DFT results

InIr4Ti3 in P4/mmm, #123, Pb substitutional on In, 1 in 4 by r²SCAN -> lattice parameter along the a axis 4.143 Å, cell length c 7.186 Å, ⟨d⟩ from the doped site to its 12 NNs 2.865 Å, lattice volume change on a per-atom basis 0.669 %
Ga2Ni4ZrHf3Sb2 in C2, #5 by HSE -> lattice parameter along the a axis 8.420 Å, unit cell dimension b 11.89 Å, cell length c 5.954 Å, volumetric mass density 9.799 g/cm³, average nearest-neighbor distance 2.544 Å, interaxial angle β in the conventional cell 135.0 deg
PtIrScMg in P4mm, #99, Cd substitutional on Mg, 1 in 8 by r²SCAN -> lattice parameter along the a axis 3.241 Å, cell length c 6.158 Å, ⟨d⟩ from the doped site to its 14 NNs 2.957 Å, lattice volume change on a per-atom basis 0.699 %
AlTi4CN2 in P63/mmc, #194 by r²SCAN -> lattice parameter along the a axis 3.004 Å, cell length c 23.44 Å
Pd5Te in Cmmm by r²SCAN -> lattice parameter along the a axis 4.135 Å, unit cell dimension b 11.44 Å, cell length c 4.059 Å, volumetric mass density 11.41 g/cm³, average nearest-neighbor distance 2.780 Å, min. internuclear distance 2.777 Å
ScHfRuNi in F-43m, Au substituting for Ru, 1 in 8 by r²SCAN -> lattice parameter along the a axis 6.400 Å, ⟨d⟩ from the doped site to its 8 NNs 2.832 Å, lattice volume change on a per-atom basis 1.244 %
LuSbI6 in C2, #5 by r²SCAN+D3(BJ) -> lattice parameter along the a axis 7.453 Å, unit cell dimension b 12.91 Å, cell length c 7.392 Å
Au3Co2Hf3 in P-62m, #189, Li substitutional on Au, 1 in 9 by r²SCAN -> lattice parameter along the a axis 6.983 Å, cell length c 3.162 Å, ⟨d⟩ from the doped site to its 12 NNs 2.951 Å, lattice volume change on a per-atom basis -0.369 %